DFT results

the reaction MoO2I2* → MoO2I* + I* on Mo(321) precovered with 10.8 O per nm², 1.11 nm² cell; harmonic transition-state theory on RPBE//rev-vdW-DF2 (remark: the layer rearranges into a higher form than its reference, and a lower one may exist; may be too fast, as any rise to the separated fragments isn't counted); decadic logarithm of the reactive sticking coefficient at 300 °C in the absence of blocking by the layer: -0.6
*CH<sub>3</sub>OH → *CH<sub>2</sub>OH + *H on CO*-precovered Rh(211), 9.4 CO* nm⁻², simulation cell of 1.07 nm² in the surface plane; harmonic transition-state theory on RPBE//rev-vdW-DF2 (remark: the barrier may be far too high, as the path may not begin at the reactant's lowest pose; any barrier to entering the layer is left out); decadic logarithm of the reactive sticking coefficient at 300 °C in the absence of blocking by the layer: -17.3
Ru(acac)2(CO)<sub>2</sub>* → Ru(acac)2(CO)* + CO* step on ruthenium (0001) bearing 23.9 adsorbed B atoms per nm², 1.59 nm² cell, acac: acetylacetonate; harmonic transition-state theory on RPBE//rev-vdW-DF2 (remark: the barrier may be too high, as the path starts above the reactants' lowest state; the saddle has no imaginary mode on a rigid slab; the surface itself rearranges; the search may have missed a lower arrangement of the layer; may be too fast, as any rise to the separated fragments isn't counted); reactive sticking coefficient at 300 °C (log10): -19.6
(CH<sub>3</sub>)<sub>3</sub>CNH<sub>2</sub>* → CH<sub>3</sub>C(CH<sub>2</sub>)(CH<sub>3</sub>)NH<sub>2</sub>* + H* on EtCp-precovered Ir(111) (1.9 EtCp/nm²), simulation cell of 1.61 nm² in the surface plane; harmonic transition-state theory on r2SCAN+rVV10//rev-vdW-DF2 (remark: the same calculation in rev-vdW-DF2 missed its lab check on clean surfaces' barriers; any barrier to entering the layer is left out; may be too fast, as any rise to the separated fragments isn't counted); decadic logarithm of the reactive sticking coefficient at 300 °C in the absence of blocking by the layer: 0.0